{"formula": "β-Si3N4(0001) slab with 6.0 NH2 and 6.0 NH surface sites per nm²", "case": "reaction N-Al(NH2)(OiPr)* + NH3 → N-Al(NH2)2* + iPrOH (co-reactant's ligand exchange; following N-H* + AlMe2(OiPr) → N-AlMe(OiPr)* + CH4 and then N-AlMe(OiPr)* + NH3 → N-Al(NH2)(OiPr)* + CH4; the grafted Al is bonded to one N and two NH2 of the surface), cell area 1.50 nm²", "xc": "HSE06-D3(BJ)//r²SCAN+rVV10 with a ωB97M-V cluster correction", "remark": "r2SCAN+rVV10 missed its lab check on barriers; other bonds change too", "activation barrier (from the adsorbed state) [eV]": 1.60}
{"formula": "gaseous AlH2(CF3)", "case": "name: dihydrido(trifluoromethyl)aluminium", "xc": "binary-encounter-Bethe (BEB) theory on G0W0 levels//ωB97X-D3(BJ)", "remark": "not checked against measurements", "total electron-impact ionization cross section at 100 eV [Å²]": 8.52, "total electron-impact ionization cross section at 200 eV [Å²]": 7.36, "total electron-impact ionization cross section at 500 eV [Å²]": 4.66, "total electron-impact ionization cross section at 1000 eV [Å²]": 2.92}
{"formula": "HZO", "sg": "Pc, monoclinic", "case": "Ti(Hf)-C(O), polar orthorhombic phase, Hf and Zr in alternate (001) planes, charge -1, spin 1/2, on the O site with 2 Hf and 1 Zr at a mean 2.11 Å, about C1 symmetry, nucleus: Zr with 6 O at 2.03 to 2.32 Å and 1 C at 2.27 Å, 2.27 Å from the atom with the most spin", "xc": "PBEsol on HSE06 geometries", "remark": "this charge is never the stable one", "net spin on the atom (in its Voronoi cell) [electrons]": 0.015}
{"formula": "hydroxylated MgO(111), with 13.1 bridging OH per nm², after replacing 6.6 OH per nm² by F", "case": "removal of one surface atom as MgF2(g), 0.92 nm² cell", "xc": "RPBE//r²SCAN+rVV10", "remark": "not checked against measurements; an upper bound", "removal energy (at the easiest site found, with any ligands taken from the surface) [eV]": 5.12}
{"formula": "cristobalite-like germanium diselenide", "sg": "I-42d, tetragonal", "case": "Ti(i)", "xc": "r²SCAN+rVV10", "remark": "this charge state isn't settled", "Bader charge of the Ti atom (defect charge +1) [e]": 1.36}
{"formula": "a shorted capacitor of polar (Pca21) Hf0.5Zr0.5O2 (001) between Ta-ended TaN(111) electrodes", "case": "8 cation planes thick, ordered alloy, rock-salt TaN strained to fit the film, abrupt single-domain model, polarization counted from cubic fluorite, with 1/2 O removed and 1/2 F added for each outermost cation at its top interface, polarized toward the top interface, at the interface that the polarization points toward", "xc": "r²SCAN+rVV10", "remark": "not checked against measurements; an electrode reconstructed", "areal density of contacts from the film's Zr to the electrode's Ta [per nm²]": 13.9, "shortest length of contacts from the film's Zr to the electrode's Ta [Å]": 2.90, "mean length of contacts from the film's Zr to the electrode's Ta [Å]": 3.26, "areal density of contacts from the film's Hf to the electrode's Ta [per nm²]": 15.1, "shortest length of contacts from the film's Hf to the electrode's Ta [Å]": 2.98, "mean length of contacts from the film's Hf to the electrode's Ta [Å]": 3.37}
{"formula": "elementary step HCHO* → HCO* + H* on EtCp-covered Mo(110) (2.3 EtCp nm⁻²)", "case": "supercell area of 1.75 nm²", "xc": "optB88-vdW//rev-vdW-DF2", "remark": "the same calculation in rev-vdW-DF2 missed its lab check on clean surfaces' barriers; the clean surface's cell may differ in width", "energy of the transition state less that on the clean surface, both relative to the gas [eV]": 0.29}
{"formula": "amorphous mixed oxide of indium, gallium and zinc in the atomic proportions 1:2:1", "case": "O atom (bonded to 1 In, 1 Ga and 1 Zn at 1.79 to 2.14 Å), pristine, quenched model 6", "xc": "r²SCAN", "remark": "such values missed their lab check; a learned potential made the glass", "quadrupole coupling C_Q of ¹⁷O [MHz]": 5.85, "field-gradient asymmetry η": 0.52}
{"formula": "an extra S atom in amorphous WSi2", "case": "in one cell, at the most stable site, with nearby atoms W 2.34, W 2.40, W 2.40, Si 2.41 Å away", "xc": "r²SCAN", "remark": "a most stable site has a host atom moved to another place, and a lower one may have been missed; a learned potential made the glass", "Bader charge of S [e]": -0.99, "rough partial volume of S [Å³]": 19.1, "largest displacement of a host atom (one of W) [Å]": 2.21}
{"formula": "tetragonal STO", "sg": "I4/mcm, tetragonal", "case": "Mo(Ti), charge -1, spin 3/2, about C4h symmetry, nucleus: O with 1 Ti at 1.88 Å, 1 Mo at 2.02 Å and 4 Sr at 2.78 to 2.80 Å, 2.02 Å from the atom with the most spin, mean of 6 alike", "xc": "PBEsol on HSE06 geometries", "remark": "some of the distortion may be the host's own", "isotropic ¹⁷O hyperfine coupling a [MHz]": 2.35, "axial ¹⁷O hyperfine coupling b (A∥ = a + 2b) [MHz]": 0.63, "quadrupole coupling eQVzz/h of ¹⁷O [MHz]": -0.90, "net spin on the atom (in its Voronoi cell) [electrons]": 0.057}
{"formula": "near-interface Si vacancy, HfO2/SiO2 on (001) Si0.5Ge0.5 strained to the Si lattice", "case": "7.4 Å into the Si0.5Ge0.5 from interface 1, the upper (001) face of Si0.5Ge0.5 against SiO2, at a site bonded to 4 Si, Fermi level at the VBM of Si0.5Ge0.5, against Si", "xc": "HSE06", "remark": "one site in one model; a nearby site is lower; a lower state of another sort isn't counted; not converged with the cell's size; not checked against measurements", "formation energy (charge -1) [eV]": 3.93}
{"formula": "Sc substituting for one Si atom at a depth of 5.6 Å in Si-terminated ZrSi2(021)", "case": "setting with b > a > c, off-site relaxation of Sc", "xc": "BEEF-vdW on rescaled rev-vdW-DF2 geometries", "remark": "the same calculation in rev-vdW-DF2 missed its lab check on pure metals", "substitution energy (Sc taken from solid Sc, Si returned to solid Si) [eV]": 1.21}
{"formula": "diffusion of Cr along the (10-12)[1-210] symmetric tilt GB in hcp Ru", "xc": "r²SCAN", "remark": "this method missed its lab check", "segregation energy from its most stable site in bulk Ru (negative if bound) [eV]": -0.41}
{"formula": "the reaction Al(CH3)2ClF* → Al(CH3)ClF* + CH3* on Al/Ru-terminated RuAl(110)", "xc": "harmonic transition-state theory on RPBE//rev-vdW-DF2", "remark": "an adsorbate has partly split; the barrier may be too low, as DFT didn't follow the whole path", "log10 of the forward rate constant in s⁻¹ (200 °C)": 11.6, "log10 of the forward rate constant in s⁻¹ (300 °C)": 11.9, "log10 of the forward rate constant in s⁻¹ (400 °C)": 12.1}
{"formula": "GaN (10-10) slab with every top Ga bonded to one NH2 and every top N to one H, after swapping 6.1 NH2/nm² for Cl", "case": "removal of one surface atom as GaCl3(g), 0.99 nm² supercell", "xc": "RPBE//r²SCAN+rVV10", "remark": "not checked against measurements; an upper bound", "removal energy (at the easiest site found, with any ligands taken from the surface) [eV]": 3.79}
{"formula": "bare monoclinic WO3(001)", "case": "etch step *W + *OH + HF(g) → *W-F + H2O(g) (HF turning OH into H2O; once the site has reacted with 1 HF), 1.08 nm² cell", "xc": "r²SCAN+rVV10", "remark": "not checked against measurements; a better way to the gas may need less; the barrier may be largely the molecule's release from another site", "overall barrier (largest rise from any state to a later one, desorption included) [eV]": 2.24}
{"formula": "cleavage of the Si–O bond by H3PO4 in water for the Si(OSiH3)(OH)2-OSiH3 cluster model of SiO2", "case": "with 6 extra explicit water molecules and 1 M etchant, via an associative route", "xc": "B3LYP-D4/C-PCM", "remark": "this method missed its lab check", "Gibbs energy rise at 25 °C (between the two points that set ωB97M-V's barrier) [kJ/mol]": 67.0}
{"formula": "isolated Ti_ad on W(110) (biaxial tension, ε = 3%)", "xc": "RPBE", "remark": "not checked against measurements", "hopping diffusion barrier in the easiest direction [eV]": 0.496}
{"formula": "shorted MFM stack of RuAl(110)/o-Hf0.5Zr0.5O2(001) (Pca21)/RuAl(110)", "case": "8 cation planes thick, ordered alloy, CsCl-type RuAl strained to fit the film, abrupt single-domain model, polarization counted from cubic fluorite, with 1/2 O removed for each outermost cation at its top interface, at the top electrode", "xc": "r²SCAN+rVV10", "remark": "this method missed its lab check; includes any change in the interface's bonding", "change in the electron barrier on polarization switching (pointing away from the electrode minus toward it) [eV]": -0.21, "effective screening length [Å]": -0.016}
{"formula": "sapphire (aluminum oxide)", "case": "H(i)-Zr(Al), charge -1, spin 1/2, about C1 symmetry, nucleus: Al with 6 O at 1.85 to 2.01 Å, 3.44 Å from the atom with the most spin", "xc": "PBEsol on HSE06 geometries", "remark": "the isotropic part lacks core polarization", "isotropic ²⁷Al hyperfine coupling a [MHz]": 20.1, "axial ²⁷Al hyperfine coupling b (A∥ = a + 2b) [MHz]": 0.94}
{"formula": "antipolar orthorhombic (Pbca) HfO2 with Y on 6.25% of the cation sites and Ta on 6.25% of the cation sites", "case": "clamped to the polar phase's (001) plane at 0% biaxial strain, in its own lowest orientation, one quasi-random Hf28Y2Ta2O64 cell", "xc": "LDA", "remark": "not checked against measurements", "shortest edge of the pseudocubic cell [Å]": 4.966, "middle edge of the pseudocubic cell [Å]": 4.989, "longest edge of the pseudocubic cell [Å]": 5.189}
{"formula": "amorphous In-Ga-Zn oxide (In:Ga:Zn = 3:2:1)", "case": "Zn atom (neighbours O at 1.95, 1.96 and 1.97 Å; H at 1.85 Å; nearest metal Zn at 3.09 Å; 1.85 Å from the defect) at an O vacancy holding one H (charge +1; as H on metal; the missing O was bonded to 1 In, 1 Ga and 2 Zn; nearest metals In at 2.0 Å, Zn at 2.1 Å, Zn at 2.3 Å, Ga at 2.5 Å and In at 3.6 Å)", "xc": "HSE06 on r²SCAN geometries", "remark": "such values missed their lab check; a learned potential made the glass; includes a lasting rearrangement of the glass; the sign means little, as η is near 1", "quadrupole coupling C_Q of ⁶⁷Zn [MHz]": 24.9, "field-gradient asymmetry η": 0.94}
{"formula": "wurtzite Al0.67Sc0.33N(0001) thin-film capacitor with its top and bottom Mo(110) electrodes shorted together", "case": "8 cation planes thick, ordered alloy with zigzag chains of the rarer cation, bcc Mo strained to fit the film, abrupt single-domain model, with Nb in place of the metal of the electrode's first plane at its top interface", "xc": "LDA on r²SCAN+rVV10 geometries", "remark": "not checked against measurements", "difference between the polarities in the two interfaces' mean electron barrier (polarized up minus down) [eV]": 0.10, "energy difference between the polarities (polarized up minus down) [J/m²]": 0.39}
{"formula": "amorphous Ga-Zn oxide (Ga:Zn = 1:1)", "case": "O atom (bonded to 2 Ga and 1 Zn; 3.46 Å from the defect) at an O vacancy (charge +2; the missing O was bonded to 2 Ga and 1 Zn; nearest metals Ga at 1.7 Å, Ga at 2.0 Å, Zn at 2.3 Å, Ga at 2.6 Å and Ga at 2.7 Å)", "xc": "HSE06 on r²SCAN geometries", "remark": "such values missed their lab check; a learned potential made the glass", "quadrupole coupling C_Q of ¹⁷O [MHz]": -3.66}
{"formula": "scission of SiCl3OH* into SiCl3* and OH* on Si-terminated WSi2 (112) in its tetragonal form, precovered with 12.9 O atoms per nm²", "case": "supercell area of 1.24 nm²", "xc": "rev-vdW-DF2", "remark": "this method missed its lab check on clean surfaces' barriers; the surface itself rearranges; may include a further rebuilding of the surface; only an estimate, as no saddle converged", "energy of the transition state relative to the gas-phase reactant [eV]": 0.73}
{"formula": "reaction TiCl4* → TiCl3* + Cl* on Al-terminated γ-TiAl(110) precovered with 6.6 C2H5 per nm²", "case": "supercell area of 1.37 nm²", "xc": "RPBE//rev-vdW-DF2", "remark": "the saddle has no imaginary mode on a rigid slab; the surface itself rearranges; the layer rearranges into a higher form than its reference, and a lower one may exist; may include a further rebuilding of the surface; it binds differently on the clean surface", "energy of the transition state less that on the clean surface, both relative to the gas [eV]": 3.44}
{"formula": "clean GaAs(110)", "case": "reaction Si2H6(g) → SiH3* + SiH3* (dissociative adsorption; SiH3 goes to the Ga atom and SiH3 to the As atom) at two bonded surface atoms (bare Ga and bare As), 1.35 nm² cell", "xc": "transition-state theory on rev-vdW-DF2//r²SCAN+rVV10", "remark": "r2SCAN+rVV10 missed its lab check on barriers", "log10 of the rate of crossing the barrier in s⁻¹ (from the gas at 1 Torr, per free site, 400 °C)": -5.2, "log10 of the rate of crossing the barrier in s⁻¹ (from the gas at 1 Torr, per free site, 550 °C)": -3.9, "log10 of the rate of crossing the barrier in s⁻¹ (from the gas at 1 Torr, per free site, 700 °C)": -2.9, "log10 of the rate constant of crossing the barrier in s⁻¹ (from the adsorbed state, 400 °C)": 2.8, "log10 of the rate constant of crossing the barrier in s⁻¹ (from the adsorbed state, 550 °C)": 4.5, "log10 of the rate constant of crossing the barrier in s⁻¹ (from the adsorbed state, 700 °C)": 5.6}
{"formula": "zinc-blende-type ZnO alloyed with Y, with cation-site fractions of 12.5% Y and 6.25% compensating vacancies", "case": "no applied stress, one SQS realization with cell contents Zn39Y6O48", "xc": "r²SCAN+rVV10", "mean Bader charge of Zn [e]": 1.27, "mean Bader charge of Y [e]": 2.20, "mean Bader charge of O [e]": -1.31}
{"formula": "the aqueous cleavage of the Y-O bond of YCl2(H2O)-OY(OH)2(H2O) (a cluster model of Y2O3) by H2O2 (keeping its O-O bond)", "case": "3 further explicit waters, etchant at 1 mol/L, a path on which the metal first binds the new group", "xc": "ωB97M-V/SMD//B3LYP-D4", "remark": "this method missed its lab check; the metal has fewer neighbors than in many solids, so may react far more easily than its film; the metal may hold too few waters; ωB97M-V's barriers on metals are below measured ones; forms with a further bridge, which can be much lower, were left out", "gas-phase electronic part of the Gibbs energy barrier at 25 °C [kJ/mol]": 55.6, "continuum solvation part of the Gibbs energy barrier at 25 °C [kJ/mol]": -9.8, "zero-point part of the Gibbs energy barrier at 25 °C [kJ/mol]": -5.0, "thermal enthalpy part of the Gibbs energy barrier at 25 °C [kJ/mol]": -6.6, "entropic (-TΔS) part of the Gibbs energy barrier at 25 °C [kJ/mol]": 15.6}
{"formula": "divanadium nitride", "sg": "P-31m, trigonal", "case": "C(i), energetically most favorable site, C supplied by CH4 precursor, H2 given off", "xc": "RPBE on rescaled r²SCAN geometries", "remark": "not checked against measurements; the lowest interstitial has a host atom off its site, which may take a high barrier to reach; in the undisturbed crystal it would dissolve less, bind to vacancies more strongly and perhaps move faster", "solution energy (without zero-point energy) [eV]": 1.40, "solution energy (with zero-point energy from r2SCAN) [eV]": 0.88}
{"formula": "amorphous Al2O3/amorphous InGaZn4O7 heterostructure", "case": "O atom (bonded to 3 Al at 1.73 to 2.00 Å; 2.4 Å from the defect's centre; 2.1 Å into the amorphous Al2O3 from the interface) at Zn on Al's site (charge -1; 0.2 Å into the amorphous InGaZn4O7 from the interface) in a stack", "xc": "HSE06 ΔSCF", "remark": "atoms' shifts narrowly missed their lab check; one small model of the interface", "core-level O 1s binding-energy shift (relative to the mean line inside the amorphous Al2O3 without the defect) [eV]": -1.18}
{"formula": "solid Co(C13H24N2)(CH2SiMe3)2 (C13H24N2 has SMILES Cc1c(C)[n+](C(C)(C)C)[c-]n1C(C)(C)C, CH2SiMe3 has SMILES C[Si](C)(C)[CH2-])", "case": "molecular solid, space group: P21/c, formula units per primitive cell: 4", "xc": "PBE0-D4//rev-vdW-DF2", "remark": "the same calculation in rev-vdW-DF2 missed its lab check on differences between like compounds", "static sublimation energy (no vibrations) [kJ/mol]": 141.0, "sublimation enthalpy at 298 K (estimated as the static energy minus 2RT) [kJ/mol]": 136.1, "D4 dispersion part of the static sublimation energy [kJ/mol]": 152.5}